Simulation summary

Within GGA-PBEsol, a sheet of TaSnSe4 (-1.5% uniaxial strain along a shortest lattice vector) is found to have a lattice constant a of 3.560 Å, a lattice constant b of 6.747 Å, a mean distance to the nearest neighbour of 2.605 Å, a height between the outermost atoms of 3.138 Å, a shortest distance from Ta to its first shell of neighbours of 2.576 Å and a longest distance from Ta to its first shell of neighbours of 2.590 Å.